Computed values

[r²SCAN on r²SCAN+rVV10 geometries] bare MgO(100) surface, surface Mg atom (bonded to 5 O, and to Cl of the adsorbate; level with the adsorbate-free surface's top heavy atom) beside intact adsorbed SiMe3Cl, coverage 0.71 per nm² (remark: at best metastable, as a reacted form is lower): net Bader charge of the magnesium atom in the ground state = 1.68 e, QTAIM charge of Mg in the presence of the core hole, including the hole's charge = 2.27 e